Computed values

1. InY4S2 [P21/m], neutral vacancy on the yttrium sublattice (4-fold site), 28-atom cell: DFT (r2SCAN) mean outward shift of the defect site's first shell of neighbours 0.057 Å, largest shift of a host atom 0.180 Å
2. In3Sc2Y3N8 [Cm], neutral vacancy on the nitrogen sublattice (site 4 of 8), 32-atom cell: DFT (r2SCAN) mean outward shift of the defect site's first shell of neighbours 0.038 Å, largest shift of a host atom 0.064 Å
3. RuMnLaC2 [I-4m2], neutral vacancy on the ruthenium sublattice, 25-atom cell: DFT (r2SCAN) mean outward shift of the defect site's first shell of neighbours 0.098 Å, largest shift of a host atom 0.198 Å
4. ordered Mn2FeGe0.5Si0.5 [P-4m2], neutral iron on the silicon site, 32-atom cell: DFT (r2SCAN) mean outward shift of the defect site's first shell of neighbours -0.004 Å, largest shift of a host atom 0.071 Å
5. InZr4GeN2 [P-6m2], neutral germanium on the indium site, 32-atom cell: DFT (r2SCAN) mean outward shift of the defect site's first shell of neighbours -0.031 Å, largest shift of a host atom 0.069 Å
6. LiF [Fm-3m], neutral vacancy on the lithium sublattice, 32-atom cell: DFT (r2SCAN) mean outward shift of the defect site's first shell of neighbours 0.080 Å, largest shift of a host atom 0.080 Å
7. AuPtSr2N [P4/mmm], neutral vacancy on the nitrogen sublattice, 30-atom cell: DFT (r2SCAN) mean outward shift of the defect site's first shell of neighbours -0.271 Å, largest shift of a host atom 0.271 Å
8. Mg3RhAl3Si2 [P31m], neutral Rh-on-Si antisite, 54-atom cell: DFT (r2SCAN) mean outward shift of the defect site's first shell of neighbours -0.063 Å, largest shift of a host atom 0.070 Å
9. ordered In0.6Al0.4P0.6Sb0.4 [Cm], neutral phosphorus on the aluminum site (next to 4 Sb), 30-atom cell: DFT (r2SCAN) mean outward shift of the defect site's first shell of neighbours 0.034 Å, largest shift of a host atom 0.093 Å
10. SrAg3Ga9 [P-1], neutral Ga vacancy (site 5 of 5), 26-atom cell: DFT (r2SCAN) mean outward shift of the defect site's first shell of neighbours -0.077 Å, largest shift of a host atom 0.350 Å
11. Y8GeAs4S3 [R-3m], neutral vacancy on the yttrium sublattice (next to 3 As, 1 Ge and 2 S), 32-atom cell: DFT (r2SCAN) mean outward shift of the defect site's first shell of neighbours 0.013 Å, largest shift of a host atom 0.097 Å
12. Cr2CoSSe3 [P1], neutral vacancy on the selenium sublattice (site 3 of 3), 28-atom cell: DFT-PBEsol (remark: doubtful) mean outward shift of the defect site's first shell of neighbours 0.104 Å, largest shift of a host atom 0.211 Å
13. Al2In4N5As [Cm], neutral indium on the aluminum site (3-fold site), 36-atom cell: DFT (r2SCAN) mean outward shift of the defect site's first shell of neighbours 0.213 Å, largest shift of a host atom 0.227 Å
14. SnZnTi2 [P4/mmm], neutral vacancy on the zinc sublattice, 32-atom cell: DFT (r2SCAN) mean outward shift of the defect site's first shell of neighbours -0.013 Å, largest shift of a host atom 0.040 Å
15. ordered In0.6Al0.4Sb [Cm], neutral indium on the antimony site (site 3 of 3), 30-atom cell: DFT (r2SCAN) mean outward shift of the defect site's first shell of neighbours -0.024 Å, largest shift of a host atom 0.083 Å
16. Al2InBN4 [P-42m], neutral vacancy on the aluminum sublattice, 64-atom cell: DFT (r2SCAN) mean outward shift of the defect site's first shell of neighbours 0.315 Å, largest shift of a host atom 0.334 Å